DFT (LDA) predicts that tetragonal (P42/nmc) HfO2 with Nd on 6.25% of the cation sites and compensating vacancies on 1.56% of the O sites (clamped to the polar phase's (001) plane at 0% biaxial strain, in its own lowest orientation, one quasi-random Hf30Nd2O63 cell) (remark: not checked against measurements; the tetragonal cell is distorted, and is tetragonal only on average) has a one third of the trace of the optical dielectric tensor of 5.14. DFT (LDA) gives Ti-doped monoclinic Hf0.75Zr0.25O2 (P21/c) with 6.25% of cation sites substituted (zero stress, one Hf23Zr7Ti2O64 special quasirandom structure (SQS)) (remark: not checked against measurements) a one third of the trace of the optical dielectric tensor of 5.19. r2SCAN+rVV10 gives polar orthorhombic (Pca21) Hf0.5Zr0.5O2 with C on 3.12% of the anion sites and compensating vacancies on 3.12% of the O sites (stress-free, one quasi-random Hf16Zr16C2O60 cell) (remark: not checked against measurements) a one third of the trace of the optical dielectric tensor of 5.15. DFT (LDA) predicts that polar orthorhombic Hf0.5Zr0.5O2 (space group Pca2_1) with 6.25% of the cations replaced by Al and 6.25% by P (zero stress, one Hf14Zr14Al2P2O64 special quasirandom structure (SQS)) (remark: not checked against measurements) has a one third of the trace of the optical dielectric tensor of 5.07. DFT-r2SCAN gives the tetragonal polymorph of HfO2 (P42/nmc) with 3.12% of its cation sites taken by Sc and 3.12% by P (zero stress, one Hf30ScPO64 special quasirandom structure (SQS)) (remark: not checked against measurements; the tetragonal cell is distorted, and is tetragonal only on average; the cell is held, and may deform if free) a one third of the trace of the optical dielectric tensor of 4.66. DFT (LDA) gives cation-anion co-doped m-ZrO2 (P21/c), Sc on 6.25% of cation sites, H on 3.12% of anion sites (zero stress, one Zr30Sc2O62H2 special quasirandom structure (SQS)) (remark: not checked against measurements) a one third of the trace of the optical dielectric tensor of 5.28. DFT-HSE06 predicts that polar orthorhombic (Pca21) ZrO2 with V on 3.12% of the cation sites and N on 1.56% of the anion sites (stress-free, one quasi-random Zr31VO63N cell) (remark: not checked against measurements) has a one third of the trace of the optical dielectric tensor of 4.74. DFT-PBEsol gives C-doped tetragonal (P42/nmc) HfO2 with C on 3.12% of anion sites and charge-compensating O vacancies on 3.12% of O sites (variable-cell relaxation to zero stress, Hf32C2O60 supercell) (remark: not checked against measurements; the tetragonal cell is distorted, and is tetragonal only on average) a one third of the trace of the optical dielectric tensor of 5.44. r2SCAN+rVV10 gives tetragonal (P42/nmc) ZrO2 with Al on 3.12% of the cation sites and H on 1.56% of the anion sites (stress-free, one quasi-random Zr31AlO63H cell) (remark: not checked against measurements) a one third of the trace of the optical dielectric tensor of 5.08. DFT-r2SCAN predicts that polar orthorhombic Hf0.5Zr0.5O2 (space group Pca2_1) with 3.12% of the cations replaced by Mg and 6.25% by Ta (zero stress, one Zr15Hf14Ta2MgO64 special quasirandom structure (SQS)) (remark: not checked against measurements) has a one third of the trace of the optical dielectric tensor of 4.89. r2SCAN+rVV10 predicts that scandium- and hydrogen-doped tetragonal ZrO2 (space group P42/nmc) with Sc on 3.12% of the cation sites and H on 1.56% of the anion sites (zero stress, one Zr31ScO63H special quasirandom structure (SQS)) (remark: not checked against measurements) has a one third of the trace of the optical dielectric tensor of 5.11. DFT (LDA) predicts that a monoclinic (P21/c) ZrO2 supercell with 12.5 Al atoms per 100 cation sites and 3.12 compensating vacancies per 100 O sites, with the dopants filling consecutive cation planes stacked along [001] of the polar phase (variable-cell relaxation to zero stress, Zr28Al4O62 supercell) (remark: not checked against measurements) has a one third of the trace of the optical dielectric tensor of 4.99. DFT (LDA) gives polar orthorhombic (Pca21) Hf0.25Zr0.75O2 with Si on 3.12% of the cation sites (zero stress, one Zr24Hf7SiO64 special quasirandom structure (SQS)) (remark: not checked against measurements) a one third of the trace of the optical dielectric tensor of 5.38. DFT-HSE06 predicts that polar o-phase HfO2 (Pca21, No. 29) with anion-site fractions of 1.56% N and 1.56% H (variable-cell relaxation to zero stress, Hf32O62NH supercell) (remark: not checked against measurements) has a one third of the trace of the optical dielectric tensor of 4.48. DFT-HSE06 gives the tetragonal polymorph of ZrO2 (P42/nmc) with 6.25% of its cation sites taken by Y and 3.12% by Mo (zero stress, one Zr29Y2MoO64 special quasirandom structure (SQS)) (remark: not checked against measurements) a one third of the trace of the optical dielectric tensor of 4.71. DFT (LDA) gives Hf0.5Zr0.5O2:(Ga,F) in the polar Pca2₁ phase, 3.12% cation-site Ga and 1.56% anion-site F (zero stress, one Zr16Hf15GaO63F special quasirandom structure (SQS)) (remark: not checked against measurements) a one third of the trace of the optical dielectric tensor of 5.28. DFT (LDA) predicts that HfO2:Si,Sn (6.25 and 6.25 cat%, respectively) in the monoclinic P21/c phase (zero stress, one Hf28Si2Sn2O64 special quasirandom structure (SQS)) (remark: not checked against measurements) has a one third of the trace of the optical dielectric tensor of 4.89. DFT-HSE06 predicts that the tetragonal polymorph of ZrO2 (P42/nmc) with 3.12% of its cation sites taken by Ge and 3.12% by Sn (zero stress, one Zr30GeSnO64 special quasirandom structure (SQS)) (remark: not checked against measurements) has a one third of the trace of the optical dielectric tensor of 4.69. r2SCAN+rVV10 gives monoclinic (P21/c) HfO2 with Sr on 6.25% of the cation sites and Ta on 12.5% of the cation sites (stress-free, one quasi-random Hf26Ta4Sr2O64 cell) (remark: not checked against measurements) a one third of the trace of the optical dielectric tensor of 4.65. r2SCAN+rVV10 predicts that Hf0.5Zr0.5O2:Sr,Ta (3.12 and 6.25 cat%, respectively) in the monoclinic P21/c phase (zero stress, one Zr15Hf14Ta2SrO64 special quasirandom structure (SQS)) (remark: not checked against measurements) has a one third of the trace of the optical dielectric tensor of 4.77.